First-principles data

Q: What does r²SCAN with semicore states give for an O atom (bonded to 4 In at 2.12 to 2.23 Å) in amorphous In-Ga-Zn oxide (In:Ga:Zn = 10:1:1) (defect-free, quenched sample 5) (remark: such values missed their lab check; a learned potential made the glass; the sign means little, as η is near 1)?
A: The C_Q(¹⁷O) is -1.90 MHz.

Task: estimate the LAK on r²SCAN geometries result for an O atom (bonded to 2 Ga and 2 Zn; 3.03 Å from the defect) at an O vacancy (charge +2; the missing O was bonded to 1 Ga and 2 Zn; nearest metals Zn at 2.5 Å, Zn at 2.5 Å, Ga at 2.8 Å, Ga at 3.1 Å and Ga at 3.4 Å) in amorphous Ga-Zn oxide (Ga:Zn = 1:1) (remark: such values missed their lab check; a learned potential made the glass; includes a lasting rearrangement of the glass).
Answer: C_Q(¹⁷O) 3.21 MHz

Q: What does HSE06 on r²SCAN geometries give for an O atom (bonded to 2 In and 2 Zn; 3.24 Å from the defect) at an O vacancy holding one H (charge +1; as H on metal; the missing O was bonded to 1 In, 1 Ga and 1 Zn; nearest metals Ga at 1.7 Å, Zn at 1.8 Å, In at 2.3 Å, Zn at 3.4 Å and In at 3.5 Å) in amorphous In-Ga-Zn oxide (In:Ga:Zn = 5:1:3) (remark: such values missed their lab check; a learned potential made the glass)?
A: The C_Q(¹⁷O) is 4.13 MHz.

Q: What does r²SCAN give for an O atom (bonded to 1 In and 2 Ga; 3.81 Å from the defect) at interstitial H (charge -1; as a hydroxyl; nearest metals Ga at 2.4 Å, In at 2.5 Å, In at 2.6 Å, Ga at 2.9 Å and In at 3.1 Å) in amorphous In-Ga-Zn oxide (In:Ga:Zn = 3:1:1) (remark: such values missed their lab check; a learned potential made the glass; it may ionize in a larger cell; metals trap two of the electrons, and in HSE06 such forms are almost never as stable as charge +1; includes a lasting rearrangement of the glass)?
A: The C_Q(¹⁷O) is 5.65 MHz and the η_Q is 0.42.

Task: estimate the r²SCAN with semicore states result for an O atom (bonded to 1 In and 2 Zn at 1.91 to 2.11 Å) in a-InGaZnO (In:Ga:Zn = 2:1:3) (pristine structure from quench run 7) (remark: such values missed their lab check; a learned potential made the glass).
Answer: C_Q(¹⁷O) 4.67 MHz

Q: What does LAK on r²SCAN geometries give for an O atom (bonded to 4 In; 3.70 Å from the defect) at interstitial H (charge +1; as a hydroxyl; nearest metals Ga at 2.2 Å, Ga at 2.5 Å, In at 2.7 Å, In at 2.8 Å and Ga at 2.8 Å) in amorphous indium-gallium oxide (2:1 In:Ga) (remark: such values missed their lab check; a learned potential made the glass)?
A: The C_Q(¹⁷O) is 1.91 MHz.

Task: estimate the LAK on r²SCAN geometries result for an O atom (bonded to 3 In and 1 Zn at 2.01 to 2.24 Å) in amorphous indium-zinc oxide (5:1 In:Zn) (pristine structure from quench run 4) (remark: such values missed their lab check; a learned potential made the glass).
Answer: C_Q(¹⁷O) 2.45 MHz

Task: estimate the LAK on r²SCAN geometries result for an O atom (bonded to 1 In and 3 Zn; 2.82 Å from the defect) at an O vacancy with one H 4.2 Å away (charge -1; as H on metal; the missing O was bonded to 1 In and 3 Zn; the metals nearest to the vacant site are Ga at 1.5 Å, In at 1.8 Å, Zn at 2.5 Å, Zn at 2.6 Å and Zn at 3.3 Å) in amorphous In-Ga-Zn oxide (In:Ga:Zn = 1:1:4) (remark: such values missed their lab check; a learned potential made the glass; metals trap two of the electrons, and in HSE06 such forms are almost never as stable as charge +1).
Answer: C_Q(¹⁷O) -1.82 MHz

Q: What does r²SCAN give for an O atom (bonded to 2 In and 2 Ga; 2.47 Å from the defect) at interstitial H (charge -1; as H on metal; nearest metals Ga at 1.7 Å, In at 1.8 Å, Ga at 2.3 Å, In at 2.8 Å and Ga at 3.6 Å) in amorphous indium-gallium oxide (1:5 In:Ga) (remark: such values missed their lab check; a learned potential made the glass; usually not the lowest form at this charge)?
A: The C_Q(¹⁷O) is 1.51 MHz and the η_Q is 0.23.

Task: estimate the r²SCAN result for an O atom (bonded to 2 In and 1 Ga; 3.58 Å from the defect) at an O vacancy holding one H (charge +1; as H on metal; the missing O was bonded to 4 In; nearest metals In at 1.9 Å, In at 2.3 Å, In at 2.6 Å, In at 2.8 Å and In at 3.3 Å) in amorphous indium-gallium oxide (3:1 In:Ga) (remark: such values missed their lab check; a learned potential made the glass).
Answer: C_Q(¹⁷O) 5.54 MHz and η_Q 0.18

Task: estimate the r²SCAN result for an O atom (bonded to 2 In, 1 Ga and 1 Zn; 3.73 Å from the defect) at an O vacancy (charge +2; the missing O was bonded to 1 In, 2 Ga and 1 Zn; nearest metals In at 1.9 Å, Ga at 2.2 Å, Zn at 2.2 Å, Ga at 2.3 Å and Zn at 2.9 Å) in a-InGaZnO (In:Ga:Zn = 2:1:1) (remark: such values missed their lab check; a learned potential made the glass).
Answer: C_Q(¹⁷O) 2.07 MHz and η_Q 0.54

Q: What does HSE06 on r²SCAN geometries give for an O atom (bonded to 1 In and 2 Ga; 2.77 Å from the defect) at an O vacancy holding one H (charge +1; as H on metal; the missing O was bonded to 1 In and 2 Ga; nearest metals Ga at 1.7 Å, In at 2.2 Å, Ga at 2.4 Å, In at 3.2 Å and Ga at 3.6 Å) in amorphous indium-gallium oxide (1:2 In:Ga) (remark: such values missed their lab check; a learned potential made the glass)?
A: The C_Q(¹⁷O) is 5.57 MHz.

Q: What does HSE06 on r²SCAN geometries give for an O atom (bonded to 2 In and 2 Zn; 3.49 Å from the defect) at interstitial H (charge -1; as H on metal; nearest metals In at 1.8 Å, In at 2.7 Å, Zn at 2.9 Å, In at 2.9 Å and Zn at 3.5 Å) in amorphous indium-zinc oxide (1:1 In:Zn) (remark: such values missed their lab check; a learned potential made the glass; the structure isn't a minimum in HSE06; usually not the lowest form at this charge)?
A: The C_Q(¹⁷O) is -2.62 MHz.

Q: What does HSE06 on r²SCAN geometries give for an O atom (bonded to 1 In and 2 Ga; 3.70 Å from the defect) at interstitial H (charge -1; as H on metal; nearest metals In at 1.8 Å, Ga at 2.9 Å, Ga at 3.0 Å, Ga at 3.2 Å and Ga at 3.3 Å) in amorphous indium-gallium oxide (1:1 In:Ga) (remark: such values missed their lab check; a learned potential made the glass; usually not the lowest form at this charge)?
A: The C_Q(¹⁷O) is 3.99 MHz.

Task: estimate the LAK on r²SCAN geometries result for an O atom (bonded to 1 In, 1 Ga and 2 Zn; 3.43 Å from the defect) at interstitial H (charge -1; as a hydroxyl; nearest metals Zn at 2.5 Å, Zn at 2.6 Å, In at 2.8 Å, Ga at 2.9 Å and Zn at 3.1 Å) in amorphous InGaZnO4 with a low mass density of 5.24 g cm⁻³ (remark: such values missed their lab check; a learned potential made the glass; the structure isn't a minimum in HSE06; metals trap two of the electrons, and in HSE06 such forms are almost never as stable as charge +1).
Answer: C_Q(¹⁷O) 3.58 MHz

Task: estimate the r²SCAN with semicore states result for an O atom (bonded to 2 Ga and 1 Zn at 1.80 to 2.14 Å) in amorphous In-Ga-Zn oxide (In:Ga:Zn = 1:4:1) (defect-free, quenched sample 6) (remark: such values missed their lab check; a learned potential made the glass).
Answer: C_Q(¹⁷O) -4.74 MHz

Q: What does HSE06 on r²SCAN geometries give for an O atom (bonded to 1 Ga and 2 Zn; 3.92 Å from the defect) at interstitial H (charge -1; as H on metal; nearest metals Zn at 1.5 Å, Zn at 2.0 Å, Zn at 2.7 Å, Zn at 2.8 Å and Zn at 3.0 Å) in amorphous Ga-Zn oxide (Ga:Zn = 1:5) (remark: such values missed their lab check; a learned potential made the glass; usually not the lowest form at this charge)?
A: The C_Q(¹⁷O) is 4.23 MHz.

Task: estimate the r²SCAN result for an O atom (bonded to 2 Ga and 2 Zn; 2.60 Å from the defect) at an O vacancy with one H 3.9 Å away (charge +1; as H on metal; the missing O was bonded to 3 Ga; the metals nearest to the vacant site are Ga at 1.8 Å, Ga at 2.1 Å, Ga at 2.4 Å, Ga at 2.9 Å and Ga at 3.2 Å) in amorphous gallium-zinc oxide (5:1 Ga:Zn) (remark: such values missed their lab check; a learned potential made the glass).
Answer: C_Q(¹⁷O) -3.44 MHz and η_Q 0.74

Task: estimate the HSE06 on r²SCAN geometries result for an O atom (bonded to 3 In and 1 Zn; 3.15 Å from the defect) at an O vacancy (charge +2; the missing O was bonded to 2 In, 1 Ga and 1 Zn; nearest metals In at 2.3 Å, In at 2.3 Å, Ga at 2.3 Å, Zn at 2.4 Å and Ga at 3.6 Å) in amorphous In-Ga-Zn oxide (In:Ga:Zn = 3:2:1) (remark: such values missed their lab check; a learned potential made the glass; includes a lasting rearrangement of the glass).
Answer: C_Q(¹⁷O) -4.59 MHz

Task: estimate the LAK on r²SCAN geometries result for an O atom (bonded to 1 In, 1 Ga and 2 Zn; to 1 Ga and 2 Zn without the defect; 3.52 Å from the defect) at interstitial H (charge -1; as H on metal; nearest metals In at 1.9 Å, In at 2.1 Å, Zn at 2.7 Å, Zn at 2.9 Å and In at 3.1 Å) in amorphous In-Ga-Zn oxide (In:Ga:Zn = 5:1:6) (remark: such values missed their lab check; a learned potential made the glass; usually not the lowest form at this charge; the sign means little, as η is near 1).
Answer: C_Q(¹⁷O) -1.40 MHz

Task: estimate the r²SCAN result for an O atom (bonded to 1 In and 3 Zn; 3.15 Å from the defect) at an O vacancy holding one H (charge +1; as H on metal; the missing O was bonded to 1 In and 3 Zn; nearest metals Zn at 1.9 Å, Zn at 1.9 Å, In at 2.4 Å, Zn at 2.8 Å and In at 3.0 Å) in amorphous In-Zn oxide (In:Zn = 1:2) (remark: such values missed their lab check; a learned potential made the glass; includes a lasting rearrangement of the glass).
Answer: C_Q(¹⁷O) 2.80 MHz and η_Q 0.62

Q: What does LAK on r²SCAN geometries give for an O atom (bonded to 1 In and 3 Zn; 2.96 Å from the defect) at an O vacancy with one H 4.0 Å away (charge -1; as H on metal; the missing O was bonded to 4 Zn; the metals nearest to the vacant site are In at 1.9 Å, Zn at 2.0 Å, Zn at 2.0 Å, Zn at 2.0 Å and In at 3.2 Å) in amorphous In-Zn oxide (In:Zn = 1:5) (remark: such values missed their lab check; a learned potential made the glass; it may ionize in a larger cell; metals trap two of the electrons, and in HSE06 such forms are almost never as stable as charge +1)?
A: The C_Q(¹⁷O) is 3.11 MHz.

Q: What does LAK on r²SCAN geometries give for an O atom (bonded to 2 Ga and 2 Zn; to 1 In, 2 Ga and 1 Zn without the defect; 3.34 Å from the defect) at an O vacancy with one H 2.7 Å away (charge -1; as H on metal; the missing O was bonded to 1 In, 1 Ga and 1 Zn; the metals nearest to the vacant site are Zn at 1.8 Å, In at 1.8 Å, In at 2.8 Å, In at 2.9 Å and Ga at 3.1 Å) in a-InGaZnO (In:Ga:Zn = 4:2:3) (remark: such values missed their lab check; a learned potential made the glass; metals trap two of the electrons, and in HSE06 such forms are almost never as stable as charge +1)?
A: The C_Q(¹⁷O) is -2.31 MHz.

Q: What does r²SCAN with semicore states give for an O atom (bonded to 1 In and 2 Ga at 1.86 to 2.12 Å) in a-InGaZnO (In:Ga:Zn = 2:1:2) (pristine structure from quench run 6) (remark: such values missed their lab check; a learned potential made the glass)?
A: The C_Q(¹⁷O) is 4.31 MHz.

Q: What does r²SCAN give for an O atom (bonded to 2 In and 2 Zn; 3.22 Å from the defect) at interstitial H (charge +1; as a hydroxyl; nearest metals Zn at 2.4 Å, Zn at 2.4 Å, Zn at 2.5 Å, Ga at 2.6 Å and Zn at 2.6 Å) in a-InGaZnO (In:Ga:Zn = 1:3:6) (remark: such values missed their lab check; a learned potential made the glass)?
A: The C_Q(¹⁷O) is -3.10 MHz and the η_Q is 0.82.

Task: estimate the HSE06 on r²SCAN geometries result for an O atom (neighbours Zn at 1.98 Å (which has 5 O), In at 2.14 Å (6 O), In at 2.22 Å (4 O), In at 2.35 Å (6 O); 3.53 Å from the defect) at an O vacancy (charge 0; the missing O was bonded to 1 In, 1 Ga and 1 Zn; nearest metals In at 1.8 Å, Ga at 2.0 Å, Zn at 2.2 Å, In at 3.3 Å and In at 3.5 Å) in amorphous In-Ga-Zn oxide (In:Ga:Zn = 2:3:1) (remark: such values missed their lab check; a learned potential made the glass; includes a lasting rearrangement of the glass).
Answer: C_Q(¹⁷O) -2.05 MHz and η_Q 0.16

Task: estimate the LAK on r²SCAN geometries result for an O atom (bonded to 2 Ga and 1 Zn; 2.73 Å from the defect) at an O vacancy holding one H (charge -1; as H on metal; the missing O was bonded to 2 In, 1 Ga and 1 Zn; nearest metals Zn at 1.9 Å, In at 2.3 Å, In at 2.3 Å, Ga at 2.5 Å and In at 3.4 Å) in a-InGaZnO (In:Ga:Zn = 1:2:1) (remark: such values missed their lab check; a learned potential made the glass; it may ionize in a larger cell; metals trap two of the electrons, and in HSE06 such forms are almost never as stable as charge +1).
Answer: C_Q(¹⁷O) 3.93 MHz

Task: estimate the HSE06 on r²SCAN geometries result for an O atom (bonded to 3 Ga; 3.24 Å from the defect) at interstitial H (charge -1; as a hydroxyl; nearest metals Ga at 2.5 Å, Ga at 2.7 Å, Ga at 3.1 Å, Ga at 3.3 Å and Ga at 3.3 Å) in amorphous gallium-zinc oxide (2:1 Ga:Zn) (remark: such values missed their lab check; a learned potential made the glass; metals trap two of the electrons; includes a lasting rearrangement of the glass).
Answer: C_Q(¹⁷O) 6.02 MHz

Task: estimate the LAK on r²SCAN geometries result for an O atom (bonded to 2 In and 1 Zn; to 2 In and 2 Zn without the defect; 1.69 Å from the defect) at interstitial H (charge +1; as a hydroxyl; nearest metals Zn at 2.5 Å, In at 2.6 Å, In at 2.7 Å, In at 3.1 Å and Zn at 3.1 Å) in amorphous indium-zinc oxide (2:1 In:Zn) (remark: such values missed their lab check; a learned potential made the glass; includes a lasting rearrangement of the glass).
Answer: C_Q(¹⁷O) -3.02 MHz

Task: estimate the LAK on r²SCAN geometries result for an O atom (of a hydroxyl; neighbours Ga at 1.93 Å (which has 5 O), In at 2.25 Å (6 O); H at 0.971 Å; 0.97 Å from the defect) at interstitial H (charge +1; as a hydroxyl; nearest metals Ga at 2.3 Å, Ga at 2.6 Å, In at 2.7 Å, Zn at 3.2 Å and In at 3.2 Å) in a-InGaZnO (In:Ga:Zn = 4:1:1) (remark: such values missed their lab check; a learned potential made the glass; the sign means little, as η is near 1).
Answer: C_Q(¹⁷O) -6.50 MHz and η_Q 0.89

Q: What does LAK on r²SCAN geometries give for an O atom (bonded to 1 Ga and 3 Zn; 3.16 Å from the defect) at an O vacancy with one H 3.7 Å away (charge -1; as H on metal; the missing O was bonded to 2 Ga and 1 Zn; the metals nearest to the vacant site are Zn at 1.4 Å, In at 1.9 Å, Zn at 2.3 Å, Ga at 3.0 Å and Zn at 3.3 Å) in amorphous In-Ga-Zn oxide (In:Ga:Zn = 1:1:2) (remark: such values missed their lab check; a learned potential made the glass; metals trap two of the electrons, and in HSE06 such forms are almost never as stable as charge +1)?
A: The C_Q(¹⁷O) is -3.49 MHz.